DFT results

Al3PtTaTi (Amm2), point defect Au_{Pt}, 1 in 6
functional: HSE06
substitution energy: 1.14 eV

Bi2Ag3Rb2Cs (R-3m), point defect Zn_{Ag}, 1 in 12
functional: PBEsol
remark: doubtful
substitution energy: 0.55 eV

In2Pd7Ba3 (C2/m), point defect Tl_{In}, 1 in 6
functional: r2SCAN
substitution energy: 0.69 eV

NbTa2Hf3C6 (P3m1), point defect Sc_{Hf} (site 2 of 3), 1 in 9
functional: r2SCAN
remark: doubtful
substitution energy: 0.50 eV

Cu2ScSi2 (I4/mmm), point defect Zr_{Sc}, 1 in 5
functional: LDA
remark: doubtful: it includes the strain energy of another functional's geometry
substitution energy: 0.09 eV

Ag2Au10Ca (P-1), point defect Li_{Ag}, 1 in 4
functional: r2SCAN
substitution energy: -1.12 eV

CuNpCsS3 (Cmcm), point defect Co_{Cu}, 1 in 6
functional: PET-OMat-S (machine-learned potential)
substitution energy: 0.40 eV

TiSi3TaC5 (P3m1), point defect W_{Ta}, 1 in 4
functional: r2SCAN
substitution energy: 0.88 eV

NiPd6Mn (P4/mmm), point defect Ag_{Pd} (next to 2 Mn, 2 Ni and 8 Pd), 1 in 24
functional: PET-OMat-S (machine-learned potential)
substitution energy: 0.25 eV

stannite SnHgCu2Se4 (I-42m), point defect Ru_{Sn}, 1 in 5
functional: PBEsol
substitution energy: 1.70 eV

Al7Ag2Y3 (C2/m), point defect Ni_{Al} (6-fold site), 1 in 21
functional: HSE06
substitution energy: 0.02 eV

V3TaTe8 (P-6m2), point defect Sb_{Te} (site 4 of 4), 1 in 24
functional: r²SCAN+D3(BJ)
substitution energy: 0.84 eV

W7Nb (P4/mmm), point defect Mo_{W} (site 4 of 4), 1 in 28
functional: SevenNet-l3i5 (machine-learned potential)
substitution energy: -0.17 eV

hP12-WB2 (P63/mmc), point defect Li_{W}, 1 in 16
functional: PBEsol
substitution energy: 0.73 eV

beta-Ca3N2, point defect Ag_{Ca}, 1 in 18
functional: PET-OMat-S (machine-learned potential)
substitution energy: 2.46 eV

BaI2O6 (C2/c), Cs substituting for Ba, 1 in 4
functional: r2SCAN
substitution energy: 5.95 eV

Zn2InPN4 (Pmn21), Hg substituting for In, 1 in 4
functional: r²SCAN+D3(BJ)-ATM
remark: doubtful: it includes the strain energy of another functional's geometry
substitution energy: 3.50 eV

Mg9Si5 (P63/m), Zn substituting for Si (site 2 of 3), 1 in 10
functional: HSE06
substitution energy: 0.90 eV

chalcopyrite CdSiAs2, point defect Cl_{As}, 1 in 16
functional: PBEsol
substitution energy: 0.41 eV

In8TeS2Se5 (P3m1), point defect Cl_{S} (site 1 of 2), 1 in 6
functional: PET-OMat-S+D3(BJ) (machine-learned potential)
substitution energy: -0.01 eV

Pd2Si (P31m), point defect Al_{Pd} (4-fold site), 1 in 18
functional: PBEsol
remark: doubtful
substitution energy: 1.25 eV

α-V2O5 (Pmmn), Ir substituting for V, 1 in 8
functional: PBEsol
substitution energy: 6.70 eV

Hg3BeS4 (P1), point defect In_{Hg} (site 3 of 3), 1 in 12
functional: r2SCAN
substitution energy: -0.65 eV

Sn4TiPd3La2 (C222), point defect In_{Sn} (site 2 of 3), 1 in 12
functional: r²SCAN+SOC
remark: doubtful: it includes the strain energy of another functional's geometry
substitution energy: 0.01 eV

ZrSnS3Se (C2/m), Sb substituting for Sn (next to 4 S and 2 Se), 1 in 4
functional: PBEsol
substitution energy: 0.44 eV

AlGa2Pt4Sr (R-3m), point defect Na_{Sr}, 1 in 4
functional: HSE06
remark: doubtful: it includes the strain energy of another functional's geometry
substitution energy: 1.81 eV

LaVO4 (P21/c), W substituting for V, 1 in 4
functional: HSE06
substitution energy: 2.49 eV

In7Pt3 (Im-3m), point defect Sn_{Pt}, 1 in 12
functional: r²SCAN+rVV10
substitution energy: 2.54 eV

PbCd3Se2Te2 (Cm), Bi substituting for Te (next to 4 Cd), 1 in 8
functional: r²SCAN+rVV10
substitution energy: 1.81 eV

Sc5HfN6 (C2/m), Mo substituting for Sc (site 1 of 3), 1 in 15
functional: optPBE-vdW
remark: doubtful: it includes the strain energy of another functional's geometry
substitution energy: 3.42 eV

AlSc5YN7 (Cm), point defect O_{N} (site 2 of 7), 1 in 14
functional: PBEsol
remark: doubtful: it relaxed to a cell whose proportions differ from the given one's by over 8%
substitution energy: -3.11 eV

Ba4As2ClI (P2/m), point defect Se_{Cl}, 1 in 4
functional: r2SCAN
substitution energy: 1.38 eV